First-principles data

When a Zn atom (neighbours O at 1.95, 2.01 and 2.04 Å; H at 1.59 Å; nearest metal Zn at 2.71 Å; 1.59 Å from the defect) at interstitial H (charge -1; as H on metal; nearest metals Zn at 1.6 Å, Zn at 2.0 Å, In at 2.7 Å, Ga at 2.8 Å and Zn at 3.1 Å) in melt-quenched amorphous InGaZnO4 (quench rate 270 K/ps) is calculated with LAK on r²SCAN geometries (remark: such values missed their lab check; a learned potential made the glass; usually not the lowest form at this charge; includes a lasting rearrangement of the glass), the C_Q (e²qQ/h) of ⁶⁷Zn is -21.6 MHz and the asymmetry parameter η of the electric field gradient tensor is 0.65.
We ran LAK on r²SCAN geometries on a Zn atom (neighbours O at 1.88, 1.88, 2.11 and 2.25 Å; nearest metal Ga at 2.99 Å; 2.56 Å from the defect) at an O vacancy (charge +2; the missing O was bonded to 1 Ga and 2 Zn; nearest metals Ga at 1.8 Å, Zn at 2.6 Å, Zn at 3.0 Å, Zn at 3.3 Å and Zn at 3.5 Å) in amorphous In-Ga-Zn-O (In:Ga:Zn = 1:3:6) (remark: such values missed their lab check; a learned potential made the glass; includes a lasting rearrangement of the glass) and found that its C_Q (e²qQ/h) of ⁶⁷Zn is -32.7 MHz and its asymmetry parameter η of the electric field gradient tensor is 0.87.
We ran DFT-r2SCAN on a Zn atom (bonded to 4 O; 3.41 Å from the defect) at interstitial H (charge -1; as a hydroxyl; nearest metals Ga at 2.3 Å, Ga at 2.4 Å, Zn at 2.6 Å, Zn at 2.6 Å and Zn at 2.6 Å) in amorphous In-Ga-Zn-O (In:Ga:Zn = 2:1:1) (remark: such values missed their lab check; a learned potential made the glass; it may ionize in a larger cell; metals trap two of the electrons, and in HSE06 such forms are almost never as stable as charge +1; the sign means little, as η is near 1) and found that its C_Q (e²qQ/h) of ⁶⁷Zn is -17.0 MHz and its asymmetry parameter η of the electric field gradient tensor is 0.96.
When a Zn atom (with a share of the trapped electrons; neighbours O at 1.89, 2.02 and 2.06 Å; nearest metal Ga at 2.35 Å; 2.35 Å from the defect) at interstitial H (charge -1; as a hydroxyl; nearest metals Zn at 2.3 Å, In at 2.6 Å, Ga at 2.7 Å, In at 2.8 Å and Ga at 2.8 Å) in amorphous In-Ga-Zn-O (In:Ga:Zn = 1:1:4) is calculated with DFT-r2SCAN (remark: such values missed their lab check; a learned potential made the glass; it may ionize in a larger cell; metals trap two of the electrons, and in HSE06 such forms are almost never as stable as charge +1), the C_Q (e²qQ/h) of ⁶⁷Zn is -28.4 MHz and the asymmetry parameter η of the electric field gradient tensor is 0.33.
We ran DFT-r2SCAN on a Zn atom (bonded to 4 O; 1.94 Å from the defect) at an O vacancy (charge +2; the missing O was bonded to 2 Ga and 1 Zn; nearest metals Ga at 1.7 Å, Zn at 1.9 Å, Ga at 1.9 Å, Zn at 3.3 Å and In at 3.3 Å) in amorphous In-Ga-Zn-O (In:Ga:Zn = 1:1:2) (remark: such values missed their lab check; a learned potential made the glass; the structure isn't a minimum in HSE06; includes a lasting rearrangement of the glass) and found that its C_Q (e²qQ/h) of ⁶⁷Zn is -15.6 MHz and its asymmetry parameter η of the electric field gradient tensor is 0.87.
When a Zn atom (bonded to 4 O; 2.94 Å from the defect) at interstitial H (charge -1; as H on metal; nearest metals Zn at 1.8 Å, Zn at 1.9 Å, In at 2.1 Å, Zn at 2.9 Å and Zn at 3.0 Å) in amorphous InZnO_x (In/Zn = 1/3) is calculated with LAK on r²SCAN geometries (remark: such values missed their lab check; a learned potential made the glass; usually not the lowest form at this charge), the C_Q (e²qQ/h) of ⁶⁷Zn is -20.2 MHz.